First-principles data

With r²SCAN, we obtain for V4P3S [Pmm2] a D_calc of 4.82 g/cm3, a crystal binding energy relative to isolated atoms of 4.95 eV atom⁻¹ and a density of states at the Fermi energy of 0.288 per eV per atom.
With r²SCAN+rVV10, we obtain for NdAsSe [P2_1/m] a D_calc of 6.79 g/cm3 and an energy relative to competing phases of -84 meV/atom.
With r²SCAN, we obtain for RbB2PO6 [Pna2_1] (no spin) a D_calc of 2.92 g/cm3 and a crystal binding energy relative to isolated atoms of 5.88 eV atom⁻¹.
With r²SCAN+rVV10, we obtain for the scandium tin selenide ScSnSe3 [R-3] a D_calc of 4.86 g/cm3 and a crystal binding energy relative to isolated atoms of 4.29 eV atom⁻¹.
With r²SCAN, we obtain for the lanthanum iridium oxide LaIrO3 [Pnma] a D_calc of 9.89 g/cm3, an energy relative to competing phases of 75 meV/atom and a crystal binding energy relative to isolated atoms of 6.15 eV atom⁻¹.
Calculations on YZr3Rh3PtSb4 [R3m] with r²SCAN yield a D_calc of 8.70 g/cm3, an energy relative to competing phases of 21 meV/atom and a crystal binding energy relative to isolated atoms of 5.62 eV atom⁻¹.
Calculations on the cesium lead fluoride CsPbF3 [Ima2] with r²SCAN+rVV10 yield a D_calc of 6.29 g/cm3, an energy relative to competing phases of 39 meV/atom and a crystal binding energy relative to isolated atoms of 4.02 eV atom⁻¹. When CsPbF3 (Pm-3m) is measured, the density is 6 g/cm³.
Calculations on W3O8 [Cmmm] with r²SCAN+U yield a D_calc of 8.97 g/cm3 and an energy relative to competing phases of 152 meV/atom.